First-principles data

B3 AlP, +1.6% (110) biaxial strain by MACE-MPA-0 (machine-learned potential) -> energy relative to the unstrained cell 6.081 meV/atom, mean in-plane stress, positive in tension 2.922 GPa
Bi5SbSe2Te7 in #156, -0.5% (0001) biaxial strain by r2SCAN+D3(BJ) -> energy relative to the unstrained cell 0.379 meV/atom, mean in-plane stress, positive in tension -0.371 GPa
ordered W0.5Mo0.5O3 in #74, +0.5% (100) biaxial strain by PBEsol -> energy relative to the unstrained cell 0.569 meV/atom, mean in-plane stress, positive in tension 2.004 GPa
RuSTe in #8, -1% (001) biaxial strain by SevenNet-l3i5 (machine-learned potential) -> energy relative to the unstrained cell 1.306 meV/atom, mean in-plane stress, positive in tension -0.979 GPa
AlCo2CuO4 in #12, -0.75% (001) biaxial strain by PET-OMAD-S (machine-learned potential) -> energy relative to the unstrained cell 1.205 meV/atom, mean in-plane stress, positive in tension -2.688 GPa
HfO2 in #137, +3% (001) biaxial strain by PBEsol -> energy relative to the unstrained cell 34.61 meV/atom, mean in-plane stress, positive in tension 16.73 GPa
SiGe2N4 in #11, +1% (010) biaxial strain by PBEsol -> energy relative to the unstrained cell 3.141 meV/atom, mean in-plane stress, positive in tension 4.456 GPa
RuPd2NiSi4 in Pm, +2.4% uniaxial strain along [100], other dimensions held by MACE-MPA-0 (machine-learned potential) -> energy relative to the unstrained cell 6.683 meV/atom, uniaxial stress, positive in tension 6.192 GPa
MgO, -1.6% (111) biaxial strain by rigid-ion Morse (force field) -> energy relative to the unstrained cell 5.460 meV/atom, mean in-plane stress, positive in tension -5.892 GPa
Sn3S2Se in #164, +0.5% uniaxial strain parallel to [11-20] by r2SCAN -> energy relative to the unstrained cell 0.122 meV/atom, uniaxial stress, positive in tension 0.322 GPa
ordered Cd0.6Hg0.2Mg0.1Zn0.1Te in #6, +1% (001) biaxial strain by PET-MAD-S 1.6 (machine-learned potential) -> energy relative to the unstrained cell 1.423 meV/atom, mean in-plane stress, positive in tension 0.654 GPa
ordered WS0.75Se1.25 in #156, -1.5% (0001) biaxial strain by PBE+D3(BJ) -> energy relative to the unstrained cell 7.410 meV/atom, mean in-plane stress, positive in tension -4.128 GPa
VTi3C2N2 in #160, -1.5% (0001) biaxial strain by GFN1-xTB (tight binding) -> energy relative to the unstrained cell 6.126 meV/atom, mean in-plane stress, positive in tension -7.721 GPa
Zr3O in #182, -1.5% uniaxial strain parallel to [11-20] by MACE-MPA-0 (machine-learned potential) -> energy relative to the unstrained cell 1.924 meV/atom, uniaxial stress, positive in tension -2.183 GPa
ordered Hf0.2Ti0.8N in #71, applied [010]–[001] shear of +2.4% by GFN1-xTB (tight binding) -> energy relative to the unstrained cell 1.681 meV/atom, shear stress 2.390 GPa
AlYO3 in #167, -3.6% uniaxial strain parallel to [0001] by PBE -> energy relative to the unstrained cell 14.05 meV/atom, uniaxial stress, positive in tension -12.23 GPa
CsKTeCl6 in F-43m, +4.5% biaxial strain in the (111) plane by PET-MAD-S 1.6 (machine-learned potential) -> energy relative to the unstrained cell 7.947 meV/atom, mean in-plane stress, positive in tension 0.790 GPa
ordered In0.5Ga0.5As0.5Sb0.5 in #25, -0.75% (010) biaxial strain by PBEsol+D3(BJ) -> energy relative to the unstrained cell 1.277 meV/atom, mean in-plane stress, positive in tension -0.854 GPa
Zn2CdO3 in #44, -1.5% (001) biaxial strain by PBEsol -> energy relative to the unstrained cell 1.447 meV/atom, mean in-plane stress, positive in tension -1.217 GPa
NbSb2 in #12, -2.4% (010) biaxial strain by PET-OMAD-S (machine-learned potential) -> energy relative to the unstrained cell 16.22 meV/atom, mean in-plane stress, positive in tension -4.998 GPa
AuCu9Ga2 in P3m1, -1.6% biaxial strain in the (0001) plane by PBE (remark: doubtful) -> energy relative to the unstrained cell 4.093 meV/atom
Ga7P6As in #44, +2% uniaxial strain parallel to [100] by MACE-MPA-0 (machine-learned potential) -> energy relative to the unstrained cell 2.843 meV/atom, uniaxial stress, positive in tension 2.122 GPa
GeSi7 in Pm, -1.2% uniaxial strain along [001] by PET-MAD-S 1.6 (machine-learned potential) -> energy relative to the unstrained cell 1.300 meV/atom, uniaxial stress, positive in tension -1.716 GPa
Co7Mn in #123, +2.4% (001) biaxial strain by MEAM (force field) -> energy relative to the unstrained cell 9.114 meV/atom, mean in-plane stress, positive in tension 5.241 GPa
ordered Na0.5Li0.5MnS2 in #25, -0.5% (001) biaxial strain by SevenNet-l3i5 (machine-learned potential) (remark: not the ground state) -> energy relative to the unstrained cell 0.252 meV/atom, mean in-plane stress, positive in tension -0.452 GPa
ordered InTe0.5Se0.25S0.25 in #156, -3% (0001) biaxial strain by LDA -> energy relative to the unstrained cell 13.42 meV/atom, mean in-plane stress, positive in tension -2.489 GPa
Ru11Mo in #155, -0.5% uniaxial strain parallel to [1-100] by PET-OMAD-S (machine-learned potential) -> energy relative to the unstrained cell 0.477 meV/atom, uniaxial stress, positive in tension -2.305 GPa
RbAgO in I4/mmm, -1.5% biaxial strain in the (100) plane, other dimensions held by r2SCAN -> energy relative to the unstrained cell 2.716 meV/atom, mean in-plane stress, positive in tension -1.098 GPa
β-Ge3N4, -3% (0001) biaxial strain by CHGNet 0.3.0+D3(BJ) (machine-learned potential) -> energy relative to the unstrained cell 19.48 meV/atom, mean in-plane stress, positive in tension -8.267 GPa
H2FeO2, two-dimensional crystal, ε_biax = +1% in plane by MACE-MPA-0 (machine-learned potential) -> energy relative to the unstrained cell 0.894 meV/atom, mean in-plane stress, positive in tension 0.737 N/m
AgIn3 in I4/mmm, +1% biaxial strain in the (001) plane by MACE-MPA-0 (machine-learned potential) -> energy relative to the unstrained cell 0.558 meV/atom, mean in-plane stress, positive in tension 0.360 GPa
Sn2PbBaO6 in #38, -0.8% (001) biaxial strain by PET-OMat-S (machine-learned potential) -> energy relative to the unstrained cell 1.581 meV/atom, mean in-plane stress, positive in tension -2.216 GPa